Calculated properties

When an antimony–selenium defect pair (Sb_{Si}–Se_{Si}) in diamond cubic Si (charge 0, spin 1/2, about C3v symmetry, nucleus: Sb with 3 Si at 2.54 to 2.55 Å, part of the defect, 3.94 Å from the atom with the most spin) is calculated with DFT-HSE06 (remark: probably depends on the cell's size; rough, as it's sensitive to the k-mesh; the isotropic part lacks core polarization), the isotropic HFCC a_iso of antimony-121 is 172 MHz and the anisotropic HFCC A_dip(¹²¹Sb) (with A∥ = A_iso + 2A_dip) is 1.29 MHz.
When [Mn(C3H4N2)2(H2O)4]2+ in water (octahedral, sextet, ligand bound by 2 ring N, protonated at ring N ×2; ligand, in any protonation state: imidazole) is calculated with B3LYP-D4/C-PCM with 12 explicit outer waters, the ⟨r(Mn–N_ring)⟩ is 2.216 Å, the mean Mn–O(water) bond distance is 2.251 Å, the number of H-bonds donated by the solute to the outer waters is 7 and the hydrogen-bond number NHB (donor: outer waters, acceptor: solute) is 2.